Task: estimate the r²SCAN+rVV10 result for (C12H10O4N2)Cl2 (C2).
Answer: nearest neighbours (H–O) 1.01 Å, nearest neighbours (H–N) 1.05 Å, nearest neighbours (C–H) 1.08 Å, nearest neighbours (C–O) 1.22 Å, nearest neighbours (C–C) 1.38 Å and nearest neighbours (H–Cl) 1.98 Å

Q: What does r2SCAN meta-GGA give for Ba2IrO6 (Fm-3m)?
A: The nearest neighbours (Ir–O) is 1.87 Å and the nearest neighbours (Ba–O) is 2.90 Å.

Q: What does r2SCAN meta-GGA give for tetragonal intermetallic La$_5$Pt$_4$AuAl$_{15}$ (I4mm, No. 107)?
A: The nearest neighbours (Pt–Al) is 2.46 Å, the nearest neighbours (Au–Al) is 2.52 Å and the nearest neighbours (La–Al) is 3.22 Å.

Task: estimate the r2SCAN meta-GGA result for ZrMnAl (Imma).
Answer: nearest neighbours (Mn–Al) 2.63 Å and nearest neighbours (Zr–Mn) 3.05 Å

Task: estimate the r2SCAN meta-GGA result for hexagonal ordered Ba$_{0.5}$Ca$_{0.5}$Ag$_2$ (P6/mmm, No. 191).
Answer: nearest neighbours (Ag–Ag) 2.78 Å, nearest neighbours (Ca–Ag) 3.19 Å and nearest neighbours (Ba–Ag) 3.66 Å

Task: estimate the r²SCAN+rVV10 result for triclinic lithium neptunium tin chloride LiNpSn$_2$Cl$_8$ (P$\bar{1}$, No. 2).
Answer: nearest neighbours (Li–Cl) 2.50 Å, nearest neighbours (Sn–Cl) 2.58 Å and nearest neighbours (Np–Cl) 2.72 Å

Task: estimate the r²SCAN+U result for 6H-B phase of Ba$_3$NiSb$_2$O$_9$.
Answer: nearest neighbours (Sb–O) 1.94 Å, nearest neighbours (Ni–O) 2.04 Å and nearest neighbours (Ba–O) 2.77 Å

Q: What does r2SCAN meta-GGA give for tetragonal hafnium palladium silicide Hf$_2$PdSi$_2$ (P4/mbm, No. 127)?
A: The nearest neighbours (Si–Si) is 2.34 Å, the nearest neighbours (Pd–Si) is 2.51 Å and the nearest neighbours (Hf–Si) is 2.69 Å.

Task: estimate the r²SCAN+rVV10 result for monoclinic rubidium cerium magnesium selenide Rb$_3$Ce$_2$MgSe$_6$ (C2/m, No. 12).
Answer: nearest neighbours (Mg–Se) 2.85 Å, nearest neighbours (Ce–Se) 2.91 Å and nearest neighbours (Rb–Se) 3.40 Å

Task: estimate the r2SCAN meta-GGA result for monoclinic intermetallic Mg$_3$Al$_8$ (C2/m, No. 12).
Answer: nearest neighbours (Al–Al) 2.87 Å and nearest neighbours (Mg–Al) 2.88 Å

Task: estimate the r2SCAN meta-GGA result for orthorhombic intermetallic CaZrNi$_{10}$ (Pmmm, No. 47).
Answer: nearest neighbours (Ni–Ni) 2.34 Å, nearest neighbours (Zr–Ni) 2.69 Å and nearest neighbours (Ca–Ni) 2.81 Å

Task: estimate the r2SCAN meta-GGA result for orthorhombic lanthanum zinc silicide La$_3$ZnSi$_3$ (Imm2, No. 44).
Answer: nearest neighbours (Zn–Si) 2.41 Å, nearest neighbours (Si–Si) 2.46 Å and nearest neighbours (La–Si) 3.17 Å

Q: What does r2SCAN meta-GGA give for monoclinic yttrium zirconium fluoride YZr$_3$F$_{15}$ (C2/c, No. 15)?
A: The nearest neighbours (Zr–F) is 1.99 Å and the nearest neighbours (Y–F) is 2.23 Å.

Task: estimate the r²SCAN+rVV10 result for rhombohedral potassium thallium copper chloride KTlCu$_2$Cl$_6$ (R$\bar{3}$, No. 148).
Answer: nearest neighbours (Cu–Cl) 2.20 Å, nearest neighbours (Tl–Cl) 2.67 Å and nearest neighbours (K–Cl) 3.05 Å

Q: What does r²SCAN+rVV10 give for rhombohedral calcium europium telluride CaEuTe$_2$ (R$\bar{3}$m, No. 166)?
A: The nearest neighbours (Ca–Te) is 3.18 Å and the nearest neighbours (Eu–Te) is 3.25 Å.

Task: estimate the r2SCAN meta-GGA result for cubic niobium germanide NbGe (P2$_1$3, No. 198).
Answer: nearest neighbours (Nb–Ge) 2.60 Å

Task: estimate the r2SCAN meta-GGA result for tetragonal intermetallic Zr$_4$AuIn$_3$ (P4/mmm, No. 123).
Answer: nearest neighbours (Zr–Au) 2.97 Å, nearest neighbours (In–In) 3.14 Å and nearest neighbours (Zr–In) 3.14 Å

Q: What does r²SCAN+rVV10 give for monoclinic Y$_4$SbTe$_2$Se (P2/m, No. 10)?
A: The nearest neighbours (Y–Se) is 2.89 Å, the nearest neighbours (Y–Sb) is 2.99 Å and the nearest neighbours (Y–Te) is 3.08 Å.

Q: What does r²SCAN+U give for monoclinic titanium oxide Ti$_2$O$_3$ (Cc, No. 9)?
A: The nearest neighbours (Ti–O) is 1.95 Å.

Task: estimate the r2SCAN meta-GGA result for hexagonal radium strontium yttrium oxide RaSr$_2$Y$_6$O$_{12}$ (P$\bar{6}$, No. 174).
Answer: nearest neighbours (Y–O) 2.22 Å, nearest neighbours (Sr–O) 2.55 Å and nearest neighbours (Ra–O) 2.84 Å

Task: estimate the r2SCAN meta-GGA result for orthorhombic vanadium molybdenum phosphide VMoP (Pnma, No. 62).
Answer: nearest neighbours (V–P) 2.32 Å and nearest neighbours (Mo–P) 2.50 Å

Q: What does r²SCAN+rVV10 give for Tl2ZnGeCl6 (R-3)?
A: The nearest neighbours (Zn–Cl) is 2.44 Å, the nearest neighbours (Ge–Cl) is 2.61 Å and the nearest neighbours (Tl–Cl) is 3.23 Å.

Q: What does r2SCAN meta-GGA give for ZrNb14W (Cmmm)?
A: The nearest neighbours (Nb–Nb) is 2.82 Å, the nearest neighbours (Nb–W) is 2.84 Å and the nearest neighbours (Zr–Nb) is 2.87 Å.

Task: estimate the r²SCAN+U result for monoclinic Rb$_3$PuO$_4$(OH)$_2$·3H$_2$O (C2/c, No. 15).
Answer: nearest neighbours (O–H) 0.97 Å, nearest neighbours (Pu–O) 1.85 Å and nearest neighbours (Rb–O) 2.90 Å

Task: estimate the r2SCAN meta-GGA result for tetragonal intermetallic Y$_2$AlSn$_2$ (P4/mbm, No. 127).
Answer: nearest neighbours (Sn–Sn) 2.86 Å, nearest neighbours (Al–Sn) 2.88 Å and nearest neighbours (Y–Sn) 3.03 Å

Task: estimate the r²SCAN+rVV10 result for monoclinic yttrium aluminum telluride YAlTe$_2$ (Pm, No. 6).
Answer: nearest neighbours (Al–Te) 2.67 Å and nearest neighbours (Y–Al) 3.11 Å

Q: What does r2SCAN meta-GGA give for orthorhombic calcium platinum phosphide Ca$_3$PtP$_2$ (Pnma, No. 62)?
A: The nearest neighbours (Pt–P) is 2.50 Å and the nearest neighbours (Ca–Pt) is 2.88 Å.

Q: What does r2SCAN meta-GGA give for trigonal zirconium oxide Zr$_2$O (P$\bar{3}$1m, No. 162)?
A: The nearest neighbours (Zr–O) is 2.27 Å.

Task: estimate the r2SCAN meta-GGA result for tetragonal barium gold indium germanide Ba$_2$Au$_3$InGe$_4$ (P$\bar{4}$m2, No. 115).
Answer: nearest neighbours (Au–Ge) 2.61 Å, nearest neighbours (In–Ge) 2.79 Å and nearest neighbours (Ba–Ge) 3.50 Å

Q: What does r²SCAN+U+rVV10 give for CrN6H18I7 (C2/m)?
A: The nearest neighbours (N–H) is 1.02 Å, the nearest neighbours (Cr–N) is 2.07 Å, the nearest neighbours (H–I) is 2.55 Å and the nearest neighbours (I–I) is 2.84 Å.

Q: What does r2SCAN meta-GGA give for orthorhombic magnesium iridium silicide MgIrSi (Pnma, No. 62)?
A: The nearest neighbours (Ir–Si) is 2.39 Å and the nearest neighbours (Mg–Si) is 2.75 Å.

Task: estimate the r2SCAN meta-GGA result for rhombohedral intermetallic YCu$_4$ZnGa$_2$ (R$\bar{3}$m, No. 166).
Answer: nearest neighbours (Cu–Zn) 2.38 Å, nearest neighbours (Cu–Ga) 2.41 Å and nearest neighbours (Y–Cu) 2.96 Å